Computed values

| formula | symmetry | system | method | remark | result | measured |
|---|---|---|---|---|---|---|
| GaGeTe (gallium germanium telluride) | R-3m, #166 | freestanding sheet, 2 layers | PBE+D3(BJ) | - | mean nearest-neighbor separation 2.521 angstrom; thickness between the outermost atoms 19.80 angstrom; mean layer spacing 11.55 angstrom | - |
| PbHgS2 | R3m, #160 | neutral antisite Hg on the Pb sublattice, 28-atom cell | DFT (r2SCAN) | - | average outward displacement of the defect's nearest neighbors 0.080 angstrom; maximum atomic displacement in the host lattice 0.385 angstrom | - |
| NbGeCSi | P3m1 | (11-20) surface, 7.3 Å film | DFT-PBE | doubtful | N(E) within ~0.2 eV of E_F 0.358 states/eV per atom | - |
| WMoSe4 | Pmma, #51 | freestanding sheet, 2 layers | r²SCAN+rVV10 | - | electron affinity 3.95 eV | - |
| Co9Cu | Amm2, #38 | (010) surface plane, 18.8 Å film | EAM (force field) | - | E_surf 2.31 J/m2 | - |
| TaW3 | Cmmm, #65 | (010) surface plane, 9.0 Å film | DFT-PBEsol | - | E_vac − E_F 4.86 eV | - |
| fcc yttrium | - | - | DFT (r2SCAN) | - | lattice constant a 5.097 angstrom; mass density 4.458 g/cc; mean nearest-neighbor separation 3.604 angstrom; mean interatomic distance between yttrium and its 12 nearest neighbouring atoms 3.604 angstrom | Y (α, P63/mmc): density 4.5 g/cm³ (300 K) |
| Sn2Ge5Si5 | Pm, #6 | - | DFT-PBEsol | - | lattice constant a 7.001 angstrom; unit-cell parameter b 4.056 angstrom; c lattice constant 9.923 angstrom | - |